DFT results

## AlInSb2 [P3m1], (11-20)-oriented surface, 8.9 Å thick film
r2SCAN results
electron affinity: 3.83 eV